First-principles data

When tetragonal SnGeSi$_4$ (I$\bar{4}$m2) is calculated with GLLB-SC, the directional harmonic mean hole mass ⟨1/m$_h$*⟩⁻¹ is 0.173 m_e. When orthorhombic Al$_3$BP$_3$As (Pmm2) is calculated with WC (remark: doubtful), the directional harmonic mean hole mass ⟨1/m$_h$*⟩⁻¹ is 0.470 m_e. We ran r2SCAN meta-GGA on monoclinic Na$_3$Au$_3$H$_4$F$_2$ (Cm) (remark: doubtful) and found that its directional harmonic mean hole mass ⟨1/m$_h$*⟩⁻¹ is 2.833 m_e. We ran mBEEF on tetragonal LiPbAs (P4/nmm) (remark: doubtful: the gap is so narrow that the bands may be inverted) and found that its directional harmonic mean hole mass ⟨1/m$_h$*⟩⁻¹ is 0.126 m_e.